Al6Se5S (P3m1) was studied in LDA, where its reciprocal of the direction-averaged inverse hole effective mass equals 0.576 mₑ.
Within r²SCAN, K5LiSbAs (R3m) (remark: doubtful) is found to have a reciprocal of the direction-averaged inverse hole effective mass of 1.397 mₑ.
Within GGA-PBEsol, Y4H11F (Cm) (remark: without LO-TO splitting) is found to have a top zone-centre optical mode of 1438 cm^-1.
Ti3Cu2In3 (P-62m) was studied in LDA, where its N(E) within ~0.2 eV of E_F equals 0.922 states/eV per atom and its maximum atom-resolved spin moment equals 0.000 Bohr magnetons.